First-principles data

Within r2SCAN, the Ni-decorated Σ7(321)/[-111] STGB in bcc-W (W-site substitution, solute areal density 1.06 nm⁻²) is found to have a min. Ni-W interatomic distance, d_min of 2.48 Å, a Bader-analysis charge state of the nickel solute (negative = electrons gained) of -0.55 e and a GB expansion along the plane normal, referenced to the clean GB of -0.07 Å.